First-principles data

bct Sn (space group I4/mmm), (001) surface, 6.7 Å film
functional: WC
remark: doubtful
density of states within about 0.2 eV of the Fermi level: 0.457 states/eV per atom

Sr2NH (space group P-3m1)
functional: HSE06
theoretical band gap: 2.56 eV

cubic ZrAu₂Al intermetallic (space group Fm3̄m), (110) slab, t_film = 4.6 Å
functional: r²SCAN+SOC
surface energy: 1.32 J/m2

rhombohedral Ta₂V₃Mo intermetallic (space group R3̄m), neutral Mo_V center, pure-element reservoirs, 24-atom supercell
functional: MACE-MPA-0 (machine-learned potential)
formation energy: 0.23 eV

orthorhombic Cd₂SSe (space group Pmmn)
functional: HSE06
theoretical smallest direct gap: 0.805 eV

Na3InCl6 (space group R-3), neutral Na vacancy (site 2 of 2), 30-atom cell
functional: PBEsol
net spin moment of the cell: 1 μB
largest spin moment on one atom: 0.128 μB

cubic TiCo₄Au intermetallic (space group F4̄3m), Pt_Au center, 1 out of 4
functional: PBEsol+DMFT
largest lasting moment of a d shell in the paramagnet: 0.709 μB
largest instantaneous moment of a d shell: 1.622 μB

Rh3Cu (space group I4/mmm), Li substituting for Cu, 1 in 8
functional: r2SCAN
substitution energy: -0.44 eV